PBEsol predicts that HfIr5Ga2 [I4/mmm] has a shear modulus G of 140 GPa and a Young's modulus (Y) of 359 GPa.
r2SCAN gives Tb6ThSe8 [Cmmm] a shear modulus G of 38 GPa and a Young's modulus (Y) of 96 GPa.
r²SCAN+U predicts that KCu3Ni3Sc(P2O7)4 [P1] has a shear modulus G of 57 GPa and a Young's modulus (Y) of 147 GPa.
r2SCAN predicts that L21 Co2TiSi has a shear modulus G of 117 GPa and a Young's modulus (Y) of 299 GPa.
r²SCAN+rVV10 gives Na6Zn3Si3Se8S4 [I-42m] a shear modulus G of 17 GPa and a Young's modulus (Y) of 45 GPa.
r2SCAN predicts that Zr2CO [R-3m] has a shear modulus G of 121 GPa and a Young's modulus (Y) of 304 GPa.
r2SCAN predicts that Co3Sb [Cmcm] has a shear modulus G of 54 GPa and a Young's modulus (Y) of 143 GPa.
r2SCAN gives LiTaIr2 [Fm-3m] a shear modulus G of 114 GPa and a Young's modulus (Y) of 296 GPa.
r2SCAN gives AlF3 [Cmcm] a shear modulus G of 67 GPa and a Young's modulus (Y) of 140 GPa.
r2SCAN gives vanadium(II) phosphate [P21/c] a shear modulus G of 52 GPa and a Young's modulus (Y) of 132 GPa.
r2SCAN gives D019 Co3Pt [P63/mmc] a shear modulus G of 97 GPa and a Young's modulus (Y) of 256 GPa.
r2SCAN predicts that Li2Zn3SnS6 [P-421m] has a shear modulus G of 24 GPa and a Young's modulus (Y) of 63 GPa.